First-principles data

Hg2PbSnS4 (space group Cmmm); DFT-PBEsol; ΔEf -0.30 eV per atom
chalcopyrite LiInTe2; DFT (LDA) (remark: doubtful: it includes the strain energy of another functional's geometry); ΔEf -0.58 eV per atom